| Crystal | System | Functional | Remark | log10(sr) at 300 °C, with sr the reactive sticking coefficient without blocking by the layer |
|---|---|---|---|---|
| reaction Mo(CH2CHCH2)Cp(CO)2* → Mo(cyclo[CCHCHCHCH])(CH2CHCH2)(CO)2* + H* on Mo(110) precovered with 11.4 H per nm² | cell cross-section 1.75 nm^2 | harmonic transition-state theory on rev-vdW-DF2 | this method missed its lab check on clean surfaces' barriers; may be too fast, as any rise to the separated fragments isn't counted | 0.0 |